[r2SCAN] non-crystalline InGaZnO4 formed by cooling at 270 kelvin per picosecond, Zn atom (with a share of the trapped electrons; neighbours O at 1.85, 2.08 and 2.13 Å; nearest metal In at 2.53 Å; 4.87 Å from the defect) at interstitial H (charge -1; as a hydroxyl; nearest metals Zn at 2.1 Å, Ga at 2.3 Å, Ga at 2.5 Å, In at 2.9 Å and In at 3.2 Å) (remark: such values missed their lab check; a learned potential made the glass; metals trap two of the electrons, and in HSE06 such forms are almost never as stable as charge +1; includes a lasting rearrangement of the glass): ⁶⁷Zn quadrupolar coupling constant C_Q = -29.0 MHz, asymmetry parameter η of the electric field gradient tensor = 0.43
[r2SCAN] amorphous InZnO_x (In/Zn = 1/3), Zn atom (bonded to 4 O; to 5 O without the defect; 3.38 Å from the defect) at interstitial H (charge -1; as H on metal; nearest metals Zn at 1.6 Å, Zn at 1.8 Å, In at 2.2 Å, Zn at 2.6 Å and Zn at 3.4 Å) (remark: such values missed their lab check; a learned potential made the glass; usually not the lowest form at this charge; includes a lasting rearrangement of the glass): ⁶⁷Zn quadrupolar coupling constant C_Q = -17.0 MHz, asymmetry parameter η of the electric field gradient tensor = 0.42
[LAK on r2SCAN geometries] amorphous 1:3:6 indium-gallium-zinc oxide, Zn atom (bonded to 3 O; 2.50 Å from the defect) at interstitial H (charge -1; as a hydroxyl; nearest metals Zn at 2.5 Å, Zn at 2.5 Å, Zn at 2.6 Å, Zn at 2.8 Å and Zn at 3.0 Å) (remark: such values missed their lab check; a learned potential made the glass; it may ionize in a larger cell; metals trap two of the electrons, and in HSE06 such forms are almost never as stable as charge +1): ⁶⁷Zn quadrupolar coupling constant C_Q = 18.6 MHz